Computed values

BaRh2P2 in C2/c by r²SCAN → Im ε_inter at ħω = 3 eV 9.4, Im ε_inter at ħω = 5 eV 6.4